{"compound": "β-Si3N4(0001) with 6.0 OH and 6.0 NH per nm²", "system": "reaction O-H* + HfCl4 → O-HfCl3* + HCl (first ligand exchange), 1.50 nm² cell", "method": "transition-state theory on ωB97M-V//r²SCAN+rVV10", "remark": "r2SCAN+rVV10 missed its lab check on barriers; a lower path may exist; the products lie above the transition state", "log₁₀ of the first-order rate constant for reaction from the adsorbed state, in s⁻¹, at 400 °C": 3.9}
{"compound": "otherwise H-saturated Si(001)(2×1)", "system": "reaction SiH2Cl2(g) → SiH2Cl* + Cl* (dissociative adsorption) at the two atoms of one dimer (bare Si and bare Si), 2.36 nm² simulation cell", "method": "transition-state theory on HSE06-D3(BJ)//r²SCAN+rVV10 with a CCSD(T) cluster correction", "remark": "r2SCAN+rVV10 missed its lab check on barriers", "log₁₀ of the first-order rate constant for reaction from the adsorbed state, in s⁻¹, at 800 °C": 11.3, "log₁₀ of the first-order rate constant for reaction from the adsorbed state, in s⁻¹, at 1000 °C": 11.4}
{"compound": "amorphous SiO2 with 4.1 OH/nm²", "system": "reaction O-H* + AlMe2(OiPr) → O-AlMe(OiPr)* + CH4 (first ligand exchange), 1.45 nm² simulation cell", "method": "transition-state theory on rev-vdW-DF2//r²SCAN+rVV10", "remark": "r2SCAN+rVV10 missed its lab check on barriers; one patch of a glass that a learned potential made; the reference surface relaxed to a lower form", "log₁₀ of the first-order rate constant for reaction from the adsorbed state, in s⁻¹, at 100 °C": 4.6, "log₁₀ of the first-order rate constant for reaction from the adsorbed state, in s⁻¹, at 200 °C": 6.2, "log₁₀ of the first-order rate constant for reaction from the adsorbed state, in s⁻¹, at 300 °C": 7.3, "log₁₀ of the first-order rate constant for reaction from the adsorbed state, in s⁻¹, at 400 °C": 8.0}
{"compound": "H-passivated Ge(111), one H per top Ge", "system": "reaction Ge-H* + HfCl4 → Ge-HfCl3* + HCl (ligand exchange on a hydrogen-ended surface), 1.25 nm² simulation cell", "method": "transition-state theory on HSE06-D3(BJ)//r²SCAN+rVV10", "remark": "not checked against measurements", "log₁₀ of the first-order rate constant for reaction from the adsorbed state, in s⁻¹, at 300 °C": -2.2, "log₁₀ of the first-order rate constant for reaction from the adsorbed state, in s⁻¹, at 400 °C": 0.0}
{"compound": "otherwise H-covered Si(001)-2×1, with its top three layers of Ge", "system": "reaction Cl* + H* → HCl(g) (recombinative desorption) at the two atoms of one dimer (Ge-Cl and Ge-H), 2.36 nm² simulation cell", "method": "transition-state theory on rev-vdW-DF2//r²SCAN+rVV10", "remark": "r2SCAN+rVV10 missed its lab check on barriers; the products lie above the transition state", "log k (base 10, s⁻¹), 400 °C": 2.2, "log k (base 10, s⁻¹), 600 °C": 4.8, "log k (base 10, s⁻¹), 800 °C": 6.3, "log k (base 10, s⁻¹), 1000 °C": 7.4}
{"compound": "otherwise H-covered 4H-SiC(000-1) with bilayer steps", "system": "reaction CH3* + H* → CH4(g) (recombinative desorption) at two neighbouring atoms of a step's edge (Si-CH3 and Si-H), 2.62 nm² cell", "method": "transition-state theory on r²SCAN+rVV10", "remark": "this method missed its lab check on barriers; a spin crossing wasn't calculated; a state with two lone dangling bonds may have a lower, spin-polarized form", "log k (base 10, s⁻¹), 1100 °C": 0.8, "log k (base 10, s⁻¹), 1350 °C": 2.8, "log k (base 10, s⁻¹), 1600 °C": 4.2}
{"compound": "bare palladium (111) facet", "system": "etch step CCl4(g) → CCl3 (on 2 Pd) + Cl (on 3 Pd), where the CCl3 is held only through its Cl, with no bond from its C to the surface (CCl4 breaking its C-Cl bond), in-plane supercell area: 1.05 nm2", "method": "transition-state theory on rev-vdW-DF2//r²SCAN+rVV10", "remark": "not checked against measurements; a barrierless path may exist; its electronic state is in doubt", "log10 of the first-order rate constant in s⁻¹ for reaction of the adsorbed reactant at 25 °C": 10.9, "log10 of the first-order rate constant in s⁻¹ for reaction of the adsorbed reactant at 250 °C": 11.6, "log10 of the first-order rate constant in s⁻¹ for reaction of the adsorbed reactant at 600 °C": 12.0}
{"compound": "InF3(01-12) facet", "system": "ligand transfer F* + SiCl2(CH3)2 → Cl* + SiFCl(CH3)2, which hands Cl to a top In atom (originally bonded to 6 F), in-plane supercell area: 1.17 nm2", "method": "transition-state theory on ωB97M-V//r²SCAN+rVV10", "remark": "r2SCAN+rVV10 missed its lab check on barriers", "log10 of the first-order rate constant in s⁻¹ for reaction of the adsorbed reactant at 150 °C": 9.5, "log10 of the first-order rate constant in s⁻¹ for reaction of the adsorbed reactant at 250 °C": 10.1, "log10 of the first-order rate constant in s⁻¹ for reaction of the adsorbed reactant at 350 °C": 10.4}